DFT results

[DFT (PBEsol)] Mo4GeSn3 in P-6m2: compression modulus = 164 GPa
[DFT (PBEsol)] ordered Na0.5Li1.5Te in P-4m2, #115 (remark: without LO-TO splitting): highest phonon wavenumber at q = 0 (without LO–TO splitting) = 355 cm^-1
[DFT (PBEsol)] MgGeN2 in R-3m, +3% biaxial strain in the (10-10) plane (remark: without LO-TO splitting): highest phonon wavenumber at q = 0 (without LO–TO splitting) = 636 cm^-1
[DFT (PBEsol)] BaPtTeO6 in P312 (remark: without LO-TO splitting): highest phonon wavenumber at q = 0 (without LO–TO splitting) = 650 cm^-1